Calculated properties

Task: estimate the PET-MAD-S 1.6 (machine-learned potential) result for Ca2MgPdZn (Imm2).
Answer: lowest Γ-point phonon frequency excluding acoustic modes (imaginary reported as negative) 87.41 cm⁻¹